Simulation summary

tetragonal ZrHfCSi in P4/mmm, #123 by SevenNet-0 (machine-learned potential) (remark: without LO-TO splitting) -> highest optical phonon frequency at Γ 462 cm-1